At the ωB97M-V//PBE0-D3(BJ) level, the gas-phase reaction BiBr → Bi + Br (remark: not checked against measurements; spin-orbit coupling is treated only roughly) shows a bond dissociation enthalpy at 298 K of 244.4 kJ/mol, a Gibbs energy of reaction at 298 K and 1 bar of 216 kJ/mol, a Gibbs energy of reaction at 500 K and 1 bar of 196 kJ/mol and a Gibbs energy of reaction at 700 K and 1 bar of 176 kJ/mol.

According to ωB97M-V//PBE0-D3(BJ), the gas-phase reaction PtMe2(tmeda) → PtMe(tmeda) + Me (tmeda: tetramethylethylenediamine) (remark: not checked against measurements) has a bond dissociation enthalpy at 298 K of 310.4 kJ/mol, a Gibbs energy of reaction at 298 K and 1 bar of 257 kJ/mol, a Gibbs energy of reaction at 500 K and 1 bar of 220 kJ/mol and a Gibbs energy of reaction at 700 K and 1 bar of 183 kJ/mol.

According to ωB97M(2)//PBE0-D3(BJ), the gas-phase reaction Ga(SiCl3)Cl2 → GaCl2 + SiCl3 (remark: not checked against measurements) has a bond dissociation enthalpy at 298 K of 281.8 kJ/mol.

At the ωB97M(2)//PBE0-D3(BJ) level, the gas-phase reaction Zr(MeCp)(NH2)3 → Zr(MeCp)(NH2)2 + NH2 (remark: not checked against measurements) shows a bond dissociation enthalpy at 298 K of 399.9 kJ/mol.